Simulation summary

At the r2SCAN+rVV10 shifted to the HSE06 gap level, PaI<sub>3</sub>Cl (C2/m) shows a RI (long-wavelength limit) of 1.94, an optical permittivity ε<sub>opt</sub> of 3.78, a real part of the complex refractive index at 589 nm of 2.00, a long-wavelength Δn of 0.223, an optical anisotropy Δn (589 nm) of 0.255 and a ν<sub>d</sub> of 23.

At the r2SCAN+rVV10 shifted to the HSE06 gap level, Cs<sub>3</sub>TeO<sub>4</sub>Cl (P-43m) shows a RI (long-wavelength limit) of 1.61, an optical permittivity ε<sub>opt</sub> of 2.59, a real part of the complex refractive index at 589 nm of 1.63, a ν<sub>d</sub> of 41, an energy at which direct absorption first reaches 1 per micrometre of 5.23 eV and a theoretical excess of the optical onset over the energy gap of 0.32 eV.

According to r2SCAN shifted to the HSE06 gap, MgSeO4 (Cmce) has a RI (long-wavelength limit) of 1.74, an optical permittivity ε<sub>opt</sub> of 3.02, a real part of the complex refractive index at 589 nm of 1.76, a long-wavelength Δn of 0.100, an optical anisotropy Δn (589 nm) of 0.105 and a ν<sub>d</sub> of 54.

According to r2SCAN shifted to the HSE06 gap, Ga<sub>16</sub>Sr<sub>8</sub>S<sub>31</sub> (P1) has a RI (long-wavelength limit) of 2.25, an optical permittivity ε<sub>opt</sub> of 5.06, a real part of the complex refractive index at 589 nm of 2.36, a long-wavelength Δn of 0.158, an optical anisotropy Δn (589 nm) of 0.213 and a ν<sub>d</sub> of 12.

At the r2SCAN shifted to the HSE06 gap level, AgCrSnSe2S2 (Imm2) shows a RI (long-wavelength limit) of 3.11, an optical permittivity ε<sub>opt</sub> of 9.67, a real part of the complex refractive index at 589 nm of 3.69, a long-wavelength Δn of 0.100, an optical anisotropy Δn (589 nm) of 0.183 and an energy at which direct absorption first reaches 1 per micrometre of 0.90 eV.

According to r2SCAN+U shifted to the HSE06 gap, TiAl<sub>2</sub>MnO<sub>6</sub> (R3) has a RI (long-wavelength limit) of 2.04, an optical permittivity ε<sub>opt</sub> of 4.15, a real part of the complex refractive index at 589 nm of 2.11, a long-wavelength Δn of 0.056, an optical anisotropy Δn (589 nm) of 0.060 and a ν<sub>d</sub> of 17.

At the r2SCAN+rVV10 shifted to the HSE06 gap level, RhLiK<sub>2</sub>Cl<sub>6</sub> (P-3m1) shows a RI (long-wavelength limit) of 1.83, an optical permittivity ε<sub>opt</sub> of 3.33, a real part of the complex refractive index at 589 nm of 1.87, a long-wavelength Δn of 0.002, an optical anisotropy Δn (589 nm) of 0.000 and a ν<sub>d</sub> of 23.

At the r2SCAN+rVV10 shifted to the HSE06 gap level, Li<sub>2</sub>KCsSe<sub>2</sub> (P4mm) shows a RI (long-wavelength limit) of 2.01, an optical permittivity ε<sub>opt</sub> of 4.05, a real part of the complex refractive index at 589 nm of 2.10, a long-wavelength Δn of 0.022, an optical anisotropy Δn (589 nm) of 0.029 and a ν<sub>d</sub> of 15.

At the r2SCAN shifted to the HSE06 gap level, CaNb2N4 (Cmcm) shows a RI (long-wavelength limit) of 3.30, an optical permittivity ε<sub>opt</sub> of 10.9, a real part of the complex refractive index at 589 nm of 4.00, a long-wavelength Δn of 0.489, an optical anisotropy Δn (589 nm) of 1.285 and an energy at which direct absorption first reaches 1 per micrometre of 1.64 eV.

According to r2SCAN+rVV10 shifted to the HSE06 gap, RbBaAsSe4 (P21/m) has a RI (long-wavelength limit) of 2.29, an optical permittivity ε<sub>opt</sub> of 5.25, a real part of the complex refractive index at 589 nm of 2.50, a long-wavelength Δn of 0.134, an optical anisotropy Δn (589 nm) of 0.198 and an energy at which direct absorption first reaches 1 per micrometre of 1.90 eV.

According to r2SCAN shifted to the HSE06 gap, ZnTiAs2O6 (Pm) has a RI (long-wavelength limit) of 2.03, an optical permittivity ε<sub>opt</sub> of 4.13, a real part of the complex refractive index at 589 nm of 2.09, a long-wavelength Δn of 0.168, an optical anisotropy Δn (589 nm) of 0.200 and a ν<sub>d</sub> of 23.

According to r2SCAN+U shifted to the HSE06 gap, SrCa3V4O12 (Pm) has a RI (long-wavelength limit) of 2.51, an optical permittivity ε<sub>opt</sub> of 6.30, a real part of the complex refractive index at 589 nm of 2.86, a long-wavelength Δn of 0.269, an optical anisotropy Δn (589 nm) of 0.609 and an energy at which direct absorption first reaches 1 per micrometre of 1.90 eV.

According to r2SCAN+U shifted to the HSE06 gap, Fe<sub>3</sub>MnCa<sub>4</sub>O<sub>10</sub> (P2<sub>1</sub>/c) has a RI (long-wavelength limit) of 2.03, an optical permittivity ε<sub>opt</sub> of 4.12, a real part of the complex refractive index at 589 nm of 2.11, a long-wavelength Δn of 0.041, an optical anisotropy Δn (589 nm) of 0.048 and a ν<sub>d</sub> of 17.

At the r2SCAN+rVV10 shifted to the HSE06 gap level, C<sub>2</sub>H<sub>8</sub>CdCl<sub>3</sub>N (P2<sub>1</sub>/c) shows a RI (long-wavelength limit) of 1.69, an optical permittivity ε<sub>opt</sub> of 2.85, a real part of the complex refractive index at 589 nm of 1.71, a long-wavelength Δn of 0.036, an optical anisotropy Δn (589 nm) of 0.038 and a ν<sub>d</sub> of 44.

At the r2SCAN+rVV10 shifted to the HSE06 gap level, InSb<sub>3</sub>F<sub>18</sub> (P-3c1) shows a RI (long-wavelength limit) of 1.49, an optical permittivity ε<sub>opt</sub> of 2.22, a real part of the complex refractive index at 589 nm of 1.50, a long-wavelength Δn of 0.004, an optical anisotropy Δn (589 nm) of 0.004 and a ν<sub>d</sub> of 72.

At the r2SCAN+rVV10 shifted to the HSE06 gap level, Cs4KBr5 (I4/mmm) shows a RI (long-wavelength limit) of 1.62, an optical permittivity ε<sub>opt</sub> of 2.62, a real part of the complex refractive index at 589 nm of 1.64, a long-wavelength Δn of 0.000, an optical anisotropy Δn (589 nm) of 0.000 and a ν<sub>d</sub> of 38.

At the r2SCAN+rVV10 shifted to the HSE06 gap level, Zn<sub>4</sub>CdTe<sub>4</sub>Se (Imm2) shows a RI (long-wavelength limit) of 2.68, an optical permittivity ε<sub>opt</sub> of 7.21, a real part of the complex refractive index at 589 nm of 3.03, a long-wavelength Δn of 0.012, an optical anisotropy Δn (589 nm) of 0.031 and an energy at which direct absorption first reaches 1 per micrometre of 2.11 eV.

At the r2SCAN shifted to the HSE06 gap+SOC level, Cs2NaTlI4 (P2/m) shows a RI (long-wavelength limit) of 1.90, an optical permittivity ε<sub>opt</sub> of 3.62, a real part of the complex refractive index at 589 nm of 1.98, a long-wavelength Δn of 0.028, an optical anisotropy Δn (589 nm) of 0.036 and a ν<sub>d</sub> of 16.

According to r2SCAN shifted to the HSE06 gap, Ag<sub>2</sub>NdTlS<sub>3</sub> (Pnma) has a RI (long-wavelength limit) of 2.70, an optical permittivity ε<sub>opt</sub> of 7.30, a real part of the complex refractive index at 589 nm of 2.99, a long-wavelength Δn of 0.003, an optical anisotropy Δn (589 nm) of 0.073 and an energy at which direct absorption first reaches 1 per micrometre of 2.38 eV.

According to r2SCAN+rVV10 shifted to the HSE06 gap, HgNaCsSe<sub>2</sub> (Cmme) has a RI (long-wavelength limit) of 2.17, an optical permittivity ε<sub>opt</sub> of 4.72, a real part of the complex refractive index at 589 nm of 2.31, a long-wavelength Δn of 0.251, an optical anisotropy Δn (589 nm) of 0.311 and a ν<sub>d</sub> of 11.

According to r2SCAN shifted to the HSE06 gap+SOC, AgCsI<sub>2</sub> (I4/mcm) has a RI (long-wavelength limit) of 2.01, an optical permittivity ε<sub>opt</sub> of 4.05, a real part of the complex refractive index at 589 nm of 2.08, a long-wavelength Δn of 0.094, an optical anisotropy Δn (589 nm) of 0.111 and a ν<sub>d</sub> of 19.

At the r2SCAN+rVV10 shifted to the HSE06 gap level, V<sub>2</sub>Ba<sub>3</sub>S<sub>7</sub> (P6<sub>3</sub>) shows a RI (long-wavelength limit) of 2.49, an optical permittivity ε<sub>opt</sub> of 6.22, a real part of the complex refractive index at 589 nm of 2.26, a long-wavelength Δn of 0.427, an optical anisotropy Δn (589 nm) of 1.503 and an energy at which direct absorption first reaches 1 per micrometre of 1.73 eV.

According to r2SCAN shifted to the HSE06 gap, K2Cd(CO3)2 (R-3m) has a RI (long-wavelength limit) of 1.62, an optical permittivity ε<sub>opt</sub> of 2.64, a real part of the complex refractive index at 589 nm of 1.64, a long-wavelength Δn of 0.148, an optical anisotropy Δn (589 nm) of 0.158 and a ν<sub>d</sub> of 59.

At the r2SCAN+rVV10 shifted to the HSE06 gap level, C<sub>7</sub>H<sub>18</sub>Br<sub>2</sub>N<sub>4</sub>OPdS (P-1) shows a RI (long-wavelength limit) of 1.80, an optical permittivity ε<sub>opt</sub> of 3.24, a real part of the complex refractive index at 589 nm of 1.84, a long-wavelength Δn of 0.242, an optical anisotropy Δn (589 nm) of 0.276 and a ν<sub>d</sub> of 26.

According to r2SCAN+rVV10 shifted to the HSE06 gap, SnInS<sub>2</sub> (P-1) has a RI (long-wavelength limit) of 3.41, an optical permittivity ε<sub>opt</sub> of 11.7, a real part of the complex refractive index at 589 nm of 3.66, a long-wavelength Δn of 0.632, an optical anisotropy Δn (589 nm) of 0.672 and an energy at which direct absorption first reaches 1 per micrometre of 1.08 eV.

According to r2SCAN shifted to the HSE06 gap, ordered In<sub>0.5</sub>Ga<sub>1.5</sub>O<sub>3</sub> (P-1) has a RI (long-wavelength limit) of 1.88, an optical permittivity ε<sub>opt</sub> of 3.53, a real part of the complex refractive index at 589 nm of 1.91, a long-wavelength Δn of 0.039, an optical anisotropy Δn (589 nm) of 0.036 and a ν<sub>d</sub> of 35.

At the r2SCAN+rVV10 shifted to the HSE06 gap level, Ag<sub>2</sub>SrGeSe<sub>4</sub> (Pmn2<sub>1</sub>) shows a RI (long-wavelength limit) of 2.57, an optical permittivity ε<sub>opt</sub> of 6.63, a real part of the complex refractive index at 589 nm of 2.93, a long-wavelength Δn of 0.108, an optical anisotropy Δn (589 nm) of 0.033 and an energy at which direct absorption first reaches 1 per micrometre of 2.01 eV.

According to r2SCAN shifted to the HSE06 gap, Hf<sub>2</sub>Rb<sub>5</sub>F<sub>13</sub> (C2/m) has a RI (long-wavelength limit) of 1.44, an optical permittivity ε<sub>opt</sub> of 2.08, a real part of the complex refractive index at 589 nm of 1.45, a long-wavelength Δn of 0.010, an optical anisotropy Δn (589 nm) of 0.011 and a ν<sub>d</sub> of 97.

According to r2SCAN shifted to the HSE06 gap, Li2 Pu1 Sc1 Se4 (P2/m, no. 10) has a RI (long-wavelength limit) of 2.65, an optical permittivity ε<sub>opt</sub> of 7.02, a real part of the complex refractive index at 589 nm of 2.90, a long-wavelength Δn of 0.288, an optical anisotropy Δn (589 nm) of 0.475 and an energy at which direct absorption first reaches 1 per micrometre of 1.69 eV.

According to r2SCAN+rVV10 shifted to the HSE06 gap, YRbTe<sub>4</sub> (P4/nbm) has a RI (long-wavelength limit) of 2.99, an optical permittivity ε<sub>opt</sub> of 8.96, a real part of the complex refractive index at 589 nm of 4.10, a long-wavelength Δn of 0.879, an optical anisotropy Δn (589 nm) of 2.046 and an energy at which direct absorption first reaches 1 per micrometre of 1.94 eV.

At the r2SCAN shifted to the HSE06 gap level, ZrSr<sub>7</sub>Si<sub>6</sub>O<sub>21</sub> (R-3) shows a RI (long-wavelength limit) of 1.67, an optical permittivity ε<sub>opt</sub> of 2.80, a real part of the complex refractive index at 589 nm of 1.69, a long-wavelength Δn of 0.001, an optical anisotropy Δn (589 nm) of 0.000 and a ν<sub>d</sub> of 59.

At the r2SCAN+U+rVV10 shifted to the HSE06 gap level, SnMnTlCl<sub>5</sub> (C2/c) shows a RI (long-wavelength limit) of 1.94, an optical permittivity ε<sub>opt</sub> of 3.76, a real part of the complex refractive index at 589 nm of 2.01, a long-wavelength Δn of 0.038, an optical anisotropy Δn (589 nm) of 0.039 and a ν<sub>d</sub> of 18.